Computed values

| crystal | space group | case | functional | work function Φ [eV] |
|---|---|---|---|---|
| Pt2FeTa | I4/mmm, #139 | (111) surface plane | r²SCAN | 4.66 |
| GaMnGe | P4/nmm, #129 | (100) surface plane | r²SCAN | 4.21 |
| NiHf2P | P21/m, #11 | (111) surface plane, ISPIN = 1 | r²SCAN | 3.90 |
| Zr4BN3 | R-3m, #166 | (01-18) surface plane | r2SCAN+rVV10 | 3.00 |